a mean-field microkinetic model on rev-vdW-DF2 (worse than guessing on published processes) predicts that the MoCp(CO)2(NO)/O$_2$/H$_2$ thermal ALD process for Mo on Mo(321) (doses: 10 Pa for 2 s then 100 Pa for 10 s then 100 Pa for 10 s, with 5 s purges) (remark: this model missed its lab check; every site acts as a step edge in the model; the model has no sink for the precursor's carbon, so any that stays limits growth; saturation is unsure, as dense layers rebuild the surface; no growth of Mo, with solid MoO2 favoured; that may be false, as this functional puts deposition too far uphill) has a net Mo gain per ALD cycle at a substrate temperature of 100 °C of 0.00 atoms/nm².